Simulation summary

When a (001)-oriented surface of ordered Hf<sub>0.25</sub>Zr<sub>0.75</sub>O<sub>2</sub> [Immm] (10.4 Å thick film) is calculated with AM05, the E<sub>vac</sub> − E<sub>CBM</sub> is 4.21 eV.

When wurtzite aluminum nitride is calculated with MACE-MPA-0 (machine-learned potential), the C44 is 101.4 GPa, the VRH Poisson's ratio is 0.246, the speed of sound (longitudinal, polycrystalline) is 10.00 km s⁻¹, the S-wave velocity of the polycrystalline material is 5.805 km s⁻¹ and the Debye characteristic temperature from elastic data is 871.0 K. Experiment gives it a C44 of 118 GPa, a Poisson's ratio of 0.25 (hexagonal, ceramic), a longitudinal speed of sound of 10400 m/s (single crystal, thickness extensional mode), a transverse speed of sound of 6333 m/s (wurtzite) and a Debye temperature of 970 K (300 K).

We ran DFT (PBEsol) on 2H-silicon carbide [P6<sub>3</sub>mc] and found that its a-axis lattice constant is 3.075 Å, its c-axis lattice parameter is 5.047 Å, its density is 3.221 g/cm^3, its average nearest-neighbour interatomic distance is 1.883 Å and its minimum interatomic distance excluding H atoms is 1.883 Å. In experiments on it, a = 3.08 Å (2H, approximate value) and the density is 3.2 g/cm³ (2H wurtzite, single crystal, X-ray density, X-ray diffraction).

We ran PET-OMat-S (machine-learned potential) on a neutral H interstitial in Hf2ZrTiO8 [I-4] (24-atom cell, from the pure elements) and found that its defect formation enthalpy ΔH<sub>f</sub> is 1.77 eV.